Computed values

According to HSE06 + Boltzmann transport with a constant mean free path, BiCu (Pmma, orthorhombic) (r²SCAN geometry, b < a < c setting) (remark: the same calculation in r2SCAN missed its lab check; without dispersion, so weakly bound layers or chains may lie too far apart; so anisotropic that a polycrystal's value can lie far from the mean) has an ordinary Hall effect (OHE) coefficient in a weak a-axis magnetic field at 295 K (negative for electrons) of 2.86 ×10⁻¹⁰ m³/C, a weak-field ordinary Hall coefficient at 295 K with the magnetic field along the b axis of -8.13 ×10⁻¹⁰ m³/C, an ordinary weak-field Hall coefficient at 295 K with the field along the c axis (negative for electron-like carriers) of 1.42 ×10⁻¹⁰ m³/C and an ordinary RH at 295 K (low-field limit, directional average, negative if electron-like) of -1.29 ×10⁻¹⁰ m³/C.

At the RPBE + Boltzmann transport with electron-phonon scattering level, Li2AgPb (F-43m) (remark: the same calculation in r2SCAN missed its lab check on Hall coefficients for a constant mean free path) shows an ordinary low-field Hall coefficient RH at 295 K (negative for electrons) of 2.57 ×10⁻¹⁰ m³/C and a lattice-scattering-limited Hall mobility at 295 K of 15 cm2/V·s.

According to r2SCAN + Boltzmann transport with a constant mean free path, AlMgSi (Pnma, orthorhombic) (r²SCAN geometry, b < a < c setting) (remark: this method missed its lab check; a component's sign depends on the scattering that is assumed; so anisotropic that a polycrystal's value can lie far from the mean) has an ordinary Hall effect (OHE) coefficient in a weak a-axis magnetic field at 295 K (negative for electrons) of -0.368 ×10⁻¹⁰ m³/C, a weak-field ordinary Hall coefficient at 295 K with the magnetic field along the b axis of -2.09 ×10⁻¹⁰ m³/C, an ordinary weak-field Hall coefficient at 295 K with the field along the c axis (negative for electron-like carriers) of -1.69 ×10⁻¹⁰ m³/C and an ordinary RH at 295 K (low-field limit, directional average, negative if electron-like) of -1.38 ×10⁻¹⁰ m³/C.

At the HSE06 + Boltzmann transport with a constant mean free path level, Ni3Si (Pm-3m, cubic) (at the r2SCAN equilibrium geometry) (remark: the same calculation in r2SCAN missed its lab check; the mean Hall coefficient's sign depends on the scattering that is assumed) shows an ordinary low-field Hall coefficient RH at 295 K (negative for electrons) of 1.52 ×10⁻¹⁰ m³/C.

According to r2SCAN + Boltzmann transport with a constant mean free path, Au7K4Ge2 (R-3m, rhombohedral) (at the r2SCAN equilibrium geometry) (remark: this method missed its lab check) has an ordinary Hall effect (OHE) coefficient in a weak a-axis magnetic field at 295 K (negative for electrons) of -3.12 ×10⁻¹⁰ m³/C, an ordinary weak-field Hall coefficient at 295 K with the field along the c axis (negative for electron-like carriers) of -24.0 ×10⁻¹⁰ m³/C and an ordinary RH at 295 K (low-field limit, directional average, negative if electron-like) of -10.1 ×10⁻¹⁰ m³/C.

According to r2SCAN + Boltzmann transport with a constant relaxation time, CuYSb2 (P4/nmm, tetragonal) (at the r2SCAN equilibrium geometry) (remark: this method missed its lab check on Hall coefficients for a constant mean free path; the mean Hall coefficient's sign depends on the scattering that is assumed; so anisotropic that a polycrystal's value can lie far from the mean) has an ordinary Hall effect (OHE) coefficient in a weak a-axis magnetic field at 295 K (negative for electrons) of -5.93 ×10⁻¹⁰ m³/C, an ordinary weak-field Hall coefficient at 295 K with the field along the c axis (negative for electron-like carriers) of 1.05 ×10⁻¹⁰ m³/C and an ordinary RH at 295 K (low-field limit, directional average, negative if electron-like) of -3.61 ×10⁻¹⁰ m³/C.

At the PBEsol + Boltzmann transport with a constant mean free path level, Ni4ZrP2 (P42/mnm, tetragonal) (at the r2SCAN equilibrium geometry) (remark: the same calculation in r2SCAN missed its lab check) shows an ordinary Hall effect (OHE) coefficient in a weak a-axis magnetic field at 295 K (negative for electrons) of 0.715 ×10⁻¹⁰ m³/C, an ordinary weak-field Hall coefficient at 295 K with the field along the c axis (negative for electron-like carriers) of -0.027 ×10⁻¹⁰ m³/C and an ordinary RH at 295 K (low-field limit, directional average, negative if electron-like) of 0.468 ×10⁻¹⁰ m³/C.

According to r2SCAN + Boltzmann transport with a constant mean free path, Pt3La7 (P63mc, hexagonal) (at the r2SCAN equilibrium geometry) (remark: this method missed its lab check; the mean Hall coefficient's sign depends on the scattering that is assumed; the bands' parts of the mean Hall coefficient nearly cancel, so unequal scattering could change even its sign) has an ordinary Hall effect (OHE) coefficient in a weak a-axis magnetic field at 295 K (negative for electrons) of 4.54 ×10⁻¹⁰ m³/C, an ordinary weak-field Hall coefficient at 295 K with the field along the c axis (negative for electron-like carriers) of -10.8 ×10⁻¹⁰ m³/C and an ordinary RH at 295 K (low-field limit, directional average, negative if electron-like) of -0.576 ×10⁻¹⁰ m³/C.

At the r2SCAN + Boltzmann transport with a constant relaxation time level, NiMoP (P-62m, hexagonal) (at the r2SCAN equilibrium geometry) (remark: this method missed its lab check on Hall coefficients for a constant mean free path) shows an ordinary Hall effect (OHE) coefficient in a weak a-axis magnetic field at 295 K (negative for electrons) of -9.87 ×10⁻¹⁰ m³/C, an ordinary weak-field Hall coefficient at 295 K with the field along the c axis (negative for electron-like carriers) of -10.0 ×10⁻¹⁰ m³/C and an ordinary RH at 295 K (low-field limit, directional average, negative if electron-like) of -9.92 ×10⁻¹⁰ m³/C.

At the r2SCAN with spin–orbit coupling + Boltzmann transport with a constant mean free path level, Zr3O (R32, rhombohedral) (at the r2SCAN equilibrium geometry) (remark: the same calculation in r2SCAN missed its lab check; so anisotropic that a polycrystal's value can lie far from the mean) shows an ordinary Hall effect (OHE) coefficient in a weak a-axis magnetic field at 295 K (negative for electrons) of -5.69 ×10⁻¹⁰ m³/C, an ordinary weak-field Hall coefficient at 295 K with the field along the c axis (negative for electron-like carriers) of 0.684 ×10⁻¹⁰ m³/C and an ordinary RH at 295 K (low-field limit, directional average, negative if electron-like) of -3.57 ×10⁻¹⁰ m³/C.

According to HSE06 + Boltzmann transport with a constant mean free path, half-Heusler ZnNiSb (at the r2SCAN equilibrium geometry) (remark: the same calculation in r2SCAN missed its lab check) has an ordinary low-field Hall coefficient RH at 295 K (negative for electrons) of 1.88 ×10⁻¹⁰ m³/C.

According to r2SCAN + Boltzmann transport with a constant relaxation time, Be2Nb3 (P4/mbm, tetragonal) (at the r2SCAN equilibrium geometry) (remark: this method missed its lab check on Hall coefficients for a constant mean free path) has an ordinary Hall effect (OHE) coefficient in a weak a-axis magnetic field at 295 K (negative for electrons) of 1.40 ×10⁻¹⁰ m³/C, an ordinary weak-field Hall coefficient at 295 K with the field along the c axis (negative for electron-like carriers) of 2.55 ×10⁻¹⁰ m³/C and an ordinary RH at 295 K (low-field limit, directional average, negative if electron-like) of 1.78 ×10⁻¹⁰ m³/C.

At the PBEsol + Boltzmann transport with a constant relaxation time level, C15 Laves phase Pt2Ba (at the r2SCAN equilibrium geometry) (remark: the same calculation in r2SCAN missed its lab check on Hall coefficients for a constant mean free path; the mean Hall coefficient's sign depends on the scattering that is assumed) shows an ordinary low-field Hall coefficient RH at 295 K (negative for electrons) of 1.27 ×10⁻¹⁰ m³/C.

At the PBEsol + Boltzmann transport with a constant relaxation time level, nickeline (NiAs) (P63/mmc) (r2SCAN structure) (remark: the same calculation in r2SCAN missed its lab check on Hall coefficients for a constant mean free path; the lattice has imaginary phonons at 295 K in one or more functionals; the mean Hall coefficient's sign depends on the scattering that is assumed) shows an ordinary Hall effect (OHE) coefficient in a weak a-axis magnetic field at 295 K (negative for electrons) of 0.323 ×10⁻¹⁰ m³/C, an ordinary weak-field Hall coefficient at 295 K with the field along the c axis (negative for electron-like carriers) of -0.587 ×10⁻¹⁰ m³/C and an ordinary RH at 295 K (low-field limit, directional average, negative if electron-like) of 0.020 ×10⁻¹⁰ m³/C.

At the r2SCAN + Boltzmann transport with a constant mean free path level, Ga3Pd7 (C2/m, monoclinic) (r2SCAN-relaxed structure, b < c < a) (remark: this method missed its lab check; the bands' parts of the mean Hall coefficient nearly cancel, so unequal scattering could change even its sign; so anisotropic that a polycrystal's value can lie far from the mean) shows an ordinary RH at 295 K (low-field limit, directional average, negative if electron-like) of 0.480 ×10⁻¹⁰ m³/C.

According to LAK + Boltzmann transport with a constant relaxation time, NiSc3Si3 (C2/m, monoclinic) (r²SCAN geometry, b < a < c setting) (remark: the same calculation in r2SCAN missed its lab check on Hall coefficients for a constant mean free path) has an ordinary RH at 295 K (low-field limit, directional average, negative if electron-like) of 3.91 ×10⁻¹⁰ m³/C.